Simulation summary

- orthorhombic Be4 Mn4 Nb3 Sc1 (Pmm2, #25): r²SCAN crystallographic density Dx 6.03 g/cm³, E_compound − E_competing phases 69 meV per atom, cohesive energy per atom 4.38 eV atom⁻¹, electronic density of states at the Fermi level N(EF) 0.71 per eV per atom
- cubic Cu1 Li1 Te1(331) surface (F4̄3m, #216): r²SCAN+rVV10 surface energy γ 0.7 J/m^2